Computed values

compound  symmetry  case  method  work function φ [eV]
tetragonal LaAu₂Ag₂(100) surface  I4/mmm  10.0 Å film  DFT-PBEsol  3.63
monoclinic Ti₄W(010) surface  P2₁/m  6.9 Å film  DFT-HSE06  4.56
tetragonal LaPdNiSb₂(100) surface  P4/nmm  6.8 Å film  DFT (LDA)  4.25
tetragonal CaLa₄N₄(001) surface  I4/m  7.9 Å film  AM05  1.03